Within HISS, Fe on Si's site in beta-Si3N4 (space group P63/m) (net spin 5 μB at charge -1 and 4 μB at charge -2) (remark: such values missed their lab check) is found to have a vertical emission energy if radiative (electron capture at charge -1) of 2.05 eV, a vertical photoionization energy (electron release from charge -2) of 3.38 eV, a vertical emission energy if radiative (hole capture at charge -2) of 3.24 eV and a vertical photoionization energy (hole release from charge -1) of 4.57 eV.
Within HSE06-D3(BJ)//r²SCAN+rVV10, an inhibitor layer of 3-hexyne (bound by hexyne + H* → C6H11*) on wurtzite CoO(0001) with 5.7 bridging OH per nm² (a model of native cobalt oxide) (surface cell area 1.40 nm²) (remark: r2SCAN+rVV10 missed its lab check on layers' densities and losses; this layer may not form) is found to have a reaction energy per added molecule (from 0 to 0.7 per nm²) of -2.00 eV, a reaction energy per added molecule (from 0.7 to 1.4 per nm²) of -2.06 eV, a reaction energy per added molecule (from 1.4 to 2.1 per nm²) of -1.83 eV, a reaction energy per added molecule (from 2.1 to 2.8 per nm²) of -1.71 eV and a reaction energy per added molecule (from 2.8 to 3.6 per nm²) of -1.04 eV.
Within HSE06-D3(BJ)//r²SCAN+rVV10, methoxo(methyl)bis(methylcyclopentadienyl)hafnium adsorbed on a full inhibitor layer of butylphosphonic acid (bound by BuPO3H2 + OH* → PC4H10O3* + H2O; 3.4 per nm²), less one molecule per cell, on amorphous SiO2 with 4.1 OH per nm² (1.45 nm² cell) (remark: not checked against measurements; a better pose may have been missed; one patch of a glass that a learned potential made; the slab has a lower form) is found to have a molecular adsorption energy (negative if bound) of -1.00 eV.
Within HSE06 on r²SCAN geometries, a Ga atom (bonded to 4 O; 2.98 Å from the defect) at an O vacancy holding one H (charge -1; as H on metal; the missing O was bonded to 2 In, 1 Ga and 1 Zn; nearest metals In at 1.3 Å, In at 2.1 Å, Ga at 2.3 Å, Zn at 2.7 Å and Ga at 3.4 Å) in a-InGaZnO4 obtained at a quenching rate of 3 K ps⁻¹ (remark: such values missed their lab check; a learned potential made the glass; metals trap two of the electrons, and in HSE06 such forms are almost never as stable as charge +1) is found to have a quadrupole coupling C_Q of ⁷¹Ga of -23.0 MHz.
Within a collision-limit estimate on PBE0-D3(BJ), the gas-phase reaction ZnEt2(NHMe2) → ZnEt2 + HNMe2 (remark: not checked against measurements; at the collision or kT/h limit) is found to have a log10 of an upper bound on the high-pressure rate constant in s⁻¹ (200 °C) of 13.0.
An O atom (bonded to 3 In; 3.08 Å from the defect) at an O vacancy holding two H (charge +2; as one H on metal and a hydroxyl; the missing O was bonded to 3 In and 1 Zn; nearest metals In at 1.9 Å, In at 2.3 Å, Zn at 2.6 Å, In at 2.8 Å and In at 3.4 Å) in amorphous mixed oxide of indium, gallium and zinc in the atomic proportions 10:1:1 was studied in r²SCAN (remark: not checked against measurements; a learned potential made the glass; without the cell's charged background, about 0.2 eV higher per unit of positive charge; with the core hole its sign may differ), where its initial-state O 1s binding-energy shift (relative to its element's mean in the defect-free film) equals 0.24 eV and its initial-state O 1s binding-energy shift (relative to the same atom without the defect) equals 0.26 eV.
Ga incorporated on the Y sublattice in cubic Y2O3 (space group Ia-3, no. 206) (site 8a, first coordination shell 6 × O, average site–O distance 2.28 Å) was studied in HSE06 (remark: this charge state isn't settled), where its distance from the Ga atom to its nearest neighbour, O (charge +4) equals 1.83 Å, its displacement of the Ga atom from the lattice site (charge +4) equals 0.84 Å, its distance from the Ga atom to its nearest neighbour, O (charge +3) equals 1.86 Å, its displacement of the Ga atom from the lattice site (charge +3) equals 0.55 Å, its distance from the Ga atom to its nearest neighbour, O (charge +2) equals 1.86 Å and its displacement of the Ga atom from the lattice site (charge +2) equals 0.43 Å.
Within harmonic transition-state theory on r²SCAN+rVV10//rev-vdW-DF2, CH3C(O)CHC(CH2)O(ads) → CH2C(O)CHC(CH2)O(ads) + H(ads) on the Ru(10-11) surface (remark: the same calculation in rev-vdW-DF2 missed its lab check on barriers) is found to have a log10 of the forward rate constant in s⁻¹ (200 °C) of 11.9, a log10 of the forward rate constant in s⁻¹ (300 °C) of 12.0, a log10 of the forward rate constant in s⁻¹ (400 °C) of 12.1 and a log10 of the backward rate constant in s⁻¹ (300 °C, per site at unit coverages) of 5.9.
An N atom (bonded to 2 C and Hf; one of 2 alike) of intact adsorbed HfCp(NMe2)3 on clean NiAl(110) slab (coverage 1.08 × 10¹⁴ cm⁻²) was studied in RPBE ΔSCF on r²SCAN+rVV10 geometries (remark: its lab check passed, but had no case like this; the hole is probably overscreened in this small cell; a charge-transfer final state, so the main line may lie higher), where its core-level N 1s binding energy (from the Fermi level, calibrated to one measured line) equals 399.06 eV.
Within ωB97M-V//ωB97X-D3(BJ), dissociative electron ionisation of an isolated VI2 molecule giving neutral VI, I⁺ and 2 outgoing electrons (remark: not checked against measurements; includes a large, rough spin-orbit shift) is found to have a thermochemical threshold energy at 0 K of 13.49 eV.
gaseous AlCl3(NHMe2)⁺ (doublet, in loosely held pieces, cation of: trichloro(dimethylamine)aluminium) was studied in ωB97X-D3(BJ), where its Hirshfeld charge on the Al atom equals 0.58 e, its least positive Hirshfeld charge on one Cl atom equals -0.16 e, its most positive Hirshfeld charge on one Cl atom equals -0.12 e, its Hirshfeld spin population on the Al atom equals 0.00 and its Hirshfeld spin population on each Cl atom equals 0.00.
Within r²SCAN, an O atom (neighbours Zn at 1.86 Å (which has 4 O), Zn at 1.86 Å (5 O), In at 2.07 Å (6 O); 2.75 Å from the defect) at interstitial H (charge -1; as H on metal; nearest metals Zn at 1.6 Å, In at 1.9 Å, In at 3.0 Å, Zn at 3.3 Å and Zn at 3.3 Å) in amorphous mixed oxide of indium, gallium and zinc in the atomic proportions 2:2:1 (remark: not checked against measurements; a learned potential made the glass; usually not the lowest form at this charge; includes a lasting rearrangement of the glass; without the cell's charged background, about 0.2 eV higher per unit of positive charge; with the core hole its sign may differ) is found to have an initial-state O 1s binding-energy shift (relative to its element's mean in the defect-free film) of -0.92 eV and an initial-state O 1s binding-energy shift (relative to the same atom without the defect) of -0.74 eV.
gaseous HfF4(NMe3) (name: tetrafluoro(trimethylamine)hafnium) was studied in binary-encounter-Bethe (BEB) theory on Hartree-Fock orbitals with an ωB97M-V threshold (remark: not checked against measurements; Hartree-Fock's electronic state may differ from DFT's), where its peak total electron-impact ionization cross section equals 16.1 Å² and its electron energy at the peak of the ionization cross section equals 100 eV.
Within HSE06 on r²SCAN+rVV10 geometries, m-phase HfO2 (P21/c) containing yttrium at 3.12% and tantalum at 3.12% of all cations (zero external stress, random alloy modelled by one Hf30YTaO64 SQS) (remark: not checked against measurements) is found to have a calculated band gap (counting any defect levels) of 5.26 eV.
The reaction O-H* + Ru(EtCp)2 → O-Ru(EtCp)* + EtCpH (Ru(EtCp)2 = bis(ethylcyclopentadienyl)ruthenium) at a full inhibitor layer of (dimethylamino)trimethylsilane (bound by SiMe3(NMe2) + H* → SiC3H9* + C2H7N; 2.5 per nm²) on disordered RuO2 layer on Ru(0001), with 3.8 OH per nm² (a model of ruthenium's native oxide) (1.57 nm² slab cell, gas phase at 10 Pa) was studied in transition-state theory on rev-vdW-DF2//r²SCAN+rVV10 (remark: not checked against measurements; a lower path may exist; a surface atom is drawn up, over an unknown barrier; an unconfirmed saddle; its electronic state is in doubt; one patch of a glass that a learned potential made; with estimated vibrations), where its log10 of the net rate per site in s⁻¹, ignoring competing reactions (150 °C) equals -35.1, its log10 of the net rate per site in s⁻¹, ignoring competing reactions (250 °C) equals -28.7 and its log10 of the net rate per site in s⁻¹, ignoring competing reactions (350 °C) equals -24.4.
the aqueous cleavage of the Hf-O bond of Hf(OH)3-OTi(OH)3 (a cluster model of doped or mixed HfO2) by H2O2 (keeping its O-O bond) (3 additional explicit water molecules, 1 M etchant, pathway in which the metal first binds the incoming group) was studied in PBE0-D3(BJ)/SMD//B3LYP-D4 (remark: this method missed its lab check; includes the metal's uptake of water; the metal may hold too few waters; forms with a further bridge, which can be much lower, were left out), where its Gibbs energy of the reactant complex relative to the separated reactants (25 °C) equals -46.5 kJ/mol, its Gibbs energy of the first transition state relative to the separated reactants (Hf-O forms and 2 H transfers, 25 °C) equals -2.6 kJ/mol, its Gibbs energy of the first intermediate relative to the separated reactants (with the bond whole and a new group other than water on the metal, 25 °C) equals -47.1 kJ/mol, its Gibbs energy of the second transition state relative to the separated reactants (Hf-O forms and 2 H transfers, 25 °C) equals -8.2 kJ/mol, its Gibbs energy of the second intermediate relative to the separated reactants (with the bond whole and a new group other than water on the metal, 25 °C) equals -30.4 kJ/mol and its Gibbs energy of the third transition state relative to the separated reactants (Hf-O breaks, 25 °C) equals 8.4 kJ/mol.